Crystal	Space group	Case	Method	Remark	Result
Fe2Al	P-3m1	-	r²SCAN	-	magnetic moment 1.60 Bohr magnetons per atom
Cs3K2AgSb2	C2/m	-	HSE	-	theoretical band gap 1.53 eV
antifluorite dilithium oxide	-	Al substitutional on Li, 1 out of 32	r2SCAN+rVV10	-	substitutional energy 5.64 eV
Hg3Zn2Te5	Imm2	(100) surface, 6.7 Å film	optB88-vdW	-	ionization potential 5.14 eV
RhBiSe	P213	(001) surface, 6.3 Å film	vdW-DF-cx	-	electron work function 4.33 eV
Mg3Zr4	I4/mmm	(001) surface, 16.9 Å film	HSEsol	doubtful: it includes the strain energy of another functional's geometry	surface energy 0.99 J m-2
gold(III) phosphate	C2/c	Pt substitutional on Au, 1 out of 6	r2SCAN+rVV10	-	theoretical HOMO-LUMO gap 0.506 eV
Na2MnSiSe4	P-4	-	HISS	-	theoretical largest energy gap near the Fermi level 3.546 eV; theoretical HOMO-LUMO gap 3.546 eV; largest on-site spin moment 4.550 μ_B
In6GaSn2	C2/m	neutral Ga on the In site (next to 9 In and 2 Sn), 27 atoms per supercell, pure elements as reference	HSE	doubtful: it includes the strain energy of another functional's geometry	E_form 0.19 eV
Ti4IrAu	P4/mmm	Cu substituting for Ir, 1 in 4	vdW-DF-C09	doubtful: it includes the strain energy of another functional's geometry	substitutional energy 1.79 eV
Ca2Zn3Ga4Si	C222	In substitutional on Ga (site 2 of 3), 1 out of 12	HSE	-	density of states N(E) averaged over approximately EF ± 0.4 eV 0.204 states/eV per atom
high-pressure delta-divanadium pentoxide	-	Ir substitutional on vanadium, 1 out of 8	mBEEF	-	total magnetization of the cell 2 μ_B; largest on-site spin moment 0.909 μ_B
Mg3RuRh2Sn3	P-62m	-	PET-OMat-S (machine-learned potential)	-	min. optical phonon freq. at Γ (imag. as negative) 87.30 1/cm
HfNiAl5	P4/mmm	Ti substitutional on Hf, 1 out of 4	r2SCAN-L	doubtful: it includes the strain energy of another functional's geometry	substitutional energy 0.03 eV
Nb8Au	I4/mmm	-	PET-MAD-S 1.6 (machine-learned potential)	-	V/N 18.1 Å3/atom
Pb2SnSTeSe	Cm	-	HSE	-	formation enthalpy -0.45 eV per atom
Sn2Ge3	Cm	neutral vacancy on the Ge sublattice (next to 3 Ge and 1 Sn), Sn-rich environment, 30 atoms per supercell	r²SCAN	doubtful: it includes the strain energy of another functional's geometry	E_form 1.29 eV
Ca2VO3	Immm	neutral O vacancy (site 1 of 2), 36-atom cell	PBEsol+DMFT	-	highest long-lived on-site d-electron moment in the paramagnetic (PM) phase 3.072 μ_B; largest instantaneous d-shell magnetic moment 3.177 μ_B
Sc2AgGa2	P4/mbm	neutral vacancy on the Ga sublattice, calculated in a cell of 30 atoms	HSE	-	density of states N(E) averaged over approximately EF ± 0.4 eV 0.488 states/eV per atom
TaRuB	Pmma	Hf substitutional on Ta (11-fold site), 1 out of 12	LDA	doubtful: it includes the strain energy of another functional's geometry	substitutional energy -0.85 eV
W2Ru2Cu3Ni	Fmmm	-	MACE-MPA-0 (machine-learned potential)	-	V/N 13.3 Å3/atom
Mg2Cd3Te5(100) surface	C2	thickness t = 20.4 Å	r²SCAN	-	mean nearest-neighbor separation 2.757 angstrom; slab thickness between the outermost nuclei 20.17 angstrom; shortest interatomic distance 2.609 angstrom
In12SnBi3	P4/mmm	neutral In on the Bi site (site 2 of 2), 32 atoms per supercell, pure elements as reference	r²SCAN	doubtful: it includes the strain energy of another functional's geometry	E_form -0.27 eV
SrLa2Ir6Si6	Fmmm	-	r²SCAN	-	average bond length from La to its 16 closest atoms 3.264 angstrom
VRuGa	I4mm	W substitutional on vanadium, 1 out of 9	GGA-PBEsol	-	substitutional energy 0.92 eV
Hf2ZrFe	Cmc2_1	-	SevenNet-0 (machine-learned potential)	-	formation enthalpy -0.17 eV per atom
Sc2Pt2Ga	-	(100)-oriented slab, ≈8-Å-thick layer with the outermost Ga substituted by Sn, indices in the ordered crystal's lattice basis	GGA-PBEsol	-	density of states N(E) averaged over approximately EF ± 0.2 eV 0.585 states/eV per atom
Fe3Ni	P2/m	Co substitutional on Fe (8-fold site), 4.17% Co doping	BEEF-vdW	-	density of states N(E) averaged over approximately EF ± 0.4 eV 0.908 states/eV per atom; spin polarization near the Fermi level -53.58 %; total magnetization of the cell 66.88 μ_B; largest on-site spin moment 2.622 μ_B
WRh3	P6_3/mmc	Sr substitutional on W, 1 out of 6	HSE	-	density of states N(E) averaged over approximately EF ± 0.4 eV 0.536 states/eV per atom
Sc3NiCu2	Cmmm	neutral Sc on the Cu site, 24 atoms per supercell, pure elements as reference	HSE	doubtful: it includes the strain energy of another functional's geometry	E_form 1.97 eV
NbRhNi	Amm2	-	r²SCAN	-	density of states N(E) averaged over approximately EF ± 0.2 eV 0.573 states/eV per atom
Y3RhPd2InSn2(110) surface	Amm2	thickness t = 7.1 Å	HISS	-	theoretical band gap 0.00 eV